{"formula": "TaNb3Co4Ge4", "sg": "P-43m", "xc": "DFT-PBEsol", "static dielectric constant ε0": 32}
{"formula": "CaSbO2Cl", "sg": "P21/m", "xc": "DFT-r2SCAN", "static dielectric constant ε0": 12}
{"formula": "SnCd4Se5", "sg": "I-4, tetragonal", "case": "ε_biax = +2% in the (001) plane", "xc": "DFT-PBEsol", "static dielectric constant ε0": 13}
{"formula": "calcium pyrotantalate (Ca2Ta2O7)", "sg": "P-1, triclinic", "xc": "DFT-r2SCAN", "static dielectric constant ε0": 9, "expt.": "Ca2Ta2O7 (monoclinic weberite polytype): static permittivity = 22.6 (ceramic, microwave frequency, corrected for porosity)"}